Calculated properties

Within r²SCAN, a Ga atom (bonded to 4 O; 3.60 Å from the defect) at an O vacancy holding one H (charge +1; as H on metal; the missing O was bonded to 3 In; nearest metals In at 2.1 Å, In at 2.1 Å, In at 2.2 Å, Zn at 2.9 Å and Ga at 3.4 Å) in a-InGaZnO$_4$ (cooling rate 3 K/ps) (remark: such values missed their lab check; a learned potential made the glass) is found to have a quadrupole coupling C_Q of ⁷¹Ga of 11.7 MHz and a field-gradient asymmetry η of 0.66.

Within r²SCAN, a Ga atom (bonded to 4 O; 3.71 Å from the defect) at an O vacancy (charge 0; the missing O was bonded to 3 In; nearest metals In at 1.8 Å, In at 1.9 Å, In at 2.5 Å, In at 3.2 Å and Zn at 3.5 Å) in amorphous multicomponent oxide with In, Ga and Zn cations in a mole ratio of 2:1:2 (remark: such values missed their lab check; a learned potential made the glass) is found to have a quadrupole coupling C_Q of ⁷¹Ga of -18.0 MHz and a field-gradient asymmetry η of 0.35.